{"formula": "Zr5ZnSn3", "sg": "P63/mcm", "case": "r2SCAN structure", "xc": "r2SCAN with spin–orbit coupling + Boltzmann transport with a constant relaxation time", "remark": "the same calculation in r2SCAN missed its lab check on Hall coefficients for a constant mean free path; so anisotropic that a polycrystal's value can lie far from the mean", "ordinary Hall effect (OHE) coefficient in a weak a-axis magnetic field at 295 K (negative for electrons) [×10⁻¹⁰ m³/C]": -2.75, "295 K low-field ordinary Hall coefficient (B along c, electrons negative, holes positive) [×10⁻¹⁰ m³/C]": 11.9, "direction-averaged ordinary low-field Hall coefficient R_H at 295 K (negative for electrons) [×10⁻¹⁰ m³/C]": 2.14}
{"formula": "free-standing (001) slab of nonpolar orthorhombic (Pbcn) HfO₂ with 6 cation layers", "case": "reference cell for hkl: 4.9 × 5.7 × 5.2 Å, adsorbate loading per face: 1 H₂O per 28 Å²", "xc": "one-shot HSE06 on r2SCAN+rVV10 orbitals and geometries", "remark": "not checked against measurements; sensitive to the arrangement of H; the k-mesh can miss a band edge", "ionisation energy (mean of both faces) [eV]": 7.26, "electron affinity averaged over both surfaces [eV]": 1.17, "calculated band gap (counting any surface states) [eV]": 6.08}
{"formula": "the gas-phase dissociative ionization e⁻ + GaCl3(SMe2) → GaCl2(SMe2)⁺ + Cl + 2 e⁻", "xc": "B2GP-PLYP-D3(BJ)//ωB97X-D3(BJ)", "remark": "not checked against measurements", "reaction threshold energy from thermochemistry at 0 K [eV]": 10.83}
{"formula": "zinc-blende GaAs", "sg": "F-43m", "case": "Zr on Ga's site, charge +1, no free-carrier scattering, 1e20 defects/cm³", "xc": "HSE06 (partly with r2SCAN force constants) + T-matrix and Boltzmann transport", "remark": "the same calculation in r2SCAN missed its lab check on dopants that give free carriers; the defect's scattering is probably a little low; from a small supercell, whose images affect the defect strongly", "κ_lat(200 K) [W m⁻¹ K⁻¹]": 34.6, "κ_lat(400 K) [W m⁻¹ K⁻¹]": 20.1, "κ_lat(600 K) [W m⁻¹ K⁻¹]": 14.2}
{"formula": "β-Si3N4(0001) with 6.0 NH2 and 6.0 NH per nm²", "case": "gain peak (mostly the symmetric C-H stretch of CH3 bonded to Si) in the infrared difference spectrum (after less before, reacting groups only, field normal to the surface, 20 cm-1 line width) of the step N-H* + SiMe2(NMe2)2 → N-SiMe2(NMe2)* + HNMe2, 1.5 nm² cell", "xc": "r2SCAN+rVV10", "remark": "not checked against measurements; the product may have lower forms", "ΔI_IR gained per cell (equal-height single line) [km/mol]": 8.5}
{"formula": "α-quartz SiO2", "sg": "P3221", "case": "Sn on Si's site next to interstitial Cu, charge +1, atom: Sn with 4 O at 1.89 to 1.99 Å, part of the defect", "xc": "PBEsol ΔSCF on r2SCAN geometries", "remark": "such values missed their lab check, which had only other elements", "Sn 3d core-level binding energy shift relative to substitutional Sn on the Si site in charge state 0 [eV]": 1.04}
{"formula": "2H-MoSe₂", "case": "zinc interstitial (Znᵢ)", "xc": "hybrid DFT (HSE06)", "remark": "a lower state may be missing; this method missed its lab check on levels", "ZPL position for hole capture by a center of charge 0 [eV]": 0.81, "lattice relaxation energy for hole capture by the 0 charge state [eV]": 0.03, "emission peak energy for radiative hole capture in charge state 0 [eV]": 0.79, "full width at half maximum of the emission band at room temperature for hole capture at charge 0 [eV]": 0.09}
{"formula": "orthorhombic ZrRuP", "case": "r²SCAN geometry, b < a < c setting", "xc": "DFT-PBEsol", "specific Sharvin conductance, (111) plane [×10¹⁵ S/m²]": 0.428}
{"formula": "the Σ3 (331)/(5 5 11)[1-10] asymmetric tilt grain boundary in fcc Cu", "xc": "DFT-PBEsol", "remark": "the same calculation in r2SCAN missed its lab check", "E_GB [J/m2]": 0.348}
{"formula": "gas-phase reaction Si(NHMe)4 → Si(NHMe)3 + NHMe", "xc": "ωB97M-V//PBE0-D3(BJ)", "remark": "not checked against measurements", "ΔH_diss(298 K) of the bond [kJ mol⁻¹]": 451.7, "Gibbs free energy change of the reaction at 298 K and 1 bar [kJ mol⁻¹]": 389, "Gibbs free energy change of the reaction at 500 K and 1 bar [kJ mol⁻¹]": 346, "Gibbs free energy change of the reaction at 700 K and 1 bar [kJ mol⁻¹]": 305}
{"formula": "slab model of the orthorhombic Pca21 ZrO₂ (001) surface (free-standing, 6 cation layers)", "case": "1 HCl added per 27 Å² cell on each of the two surfaces, polar c axis, (+) and (−) faces those of the as-cut slab", "xc": "r2SCAN+rVV10", "remark": "not checked against measurements; the film left that phase as it relaxed, and what it became depends on the search", "average M–Cl_2c bond length on the positive polar face [Å]": 2.71, "avg. Bader charge of Cl (CN = 2, +P surface) [e]": -0.70, "average M–O_2c bond length on the positive polar face [Å]": 1.96, "avg. Bader charge of O (CN = 2, +P surface) [e]": -1.21, "average M–O_3c bond length on the positive polar face [Å]": 2.10, "avg. Bader charge of O (CN = 3, +P surface) [e]": -1.32}
{"formula": "regular Zn-O bond near the a-HfO₂/a-In₃GaZn₂O₈ interface", "case": "0.4 Å into the amorphous HfO2 from interface 2, total charge 0, reaction: Zn-O + H2 → Zn-H + H-O", "xc": "hybrid DFT (HSE06)", "remark": "one path at one site in one model; the bonds that change differ from those named; not checked against measurements", "forward reaction barrier [eV]": 0.92, "reverse barrier [eV]": 0.90, "ΔE_rxn [eV]": 0.02}